At the Boltzmann equation in r²SCAN+rVV10 level, CdAl2SiP4 [I-42m] (temperature: 300) shows a r²SCAN+rVV10 κl,avg at T = 300 K of 23.1 W/m·K, a lowest directional κL at 300 K (r2SCAN, phonon BTE) of 21.89 W/m·K, a ratio of κL in the most conductive direction to that in the least conductive at 300 K (Boltzmann transport, r²SCAN) of 1.09, a mean relative spectral width of the phonon modes at 300 K from Boltzmann transport theory at the r²SCAN level of 0.53 % and a coherence fraction κC/(κP + κC) at 300 K from r2SCAN BTE calculations of 0.42 %.
At the Boltzmann equation in r²SCAN+rVV10 level, OsBeSi [#107] (temperature: 300) shows a r²SCAN+rVV10 κl,avg at T = 300 K of 31.4 W/m·K, a lowest directional κL at 300 K (r2SCAN, phonon BTE) of 30.85 W/m·K, a ratio of κL in the most conductive direction to that in the least conductive at 300 K (Boltzmann transport, r²SCAN) of 1.03, a mean relative spectral width of the phonon modes at 300 K from Boltzmann transport theory at the r²SCAN level of 0.65 % and a coherence fraction κC/(κP + κC) at 300 K from r2SCAN BTE calculations of 0.15 %.